crystal; space group; system; theory; mean distance to the nearest neighbour [Å]; distance between the film's outermost nuclei [Å]; shortest distance between two atoms [Å]
Y3Pd; Pnma; (100) surface plane, 3.5 Å thin film; DFT-PBEsol; 2.852; 3.062; 2.837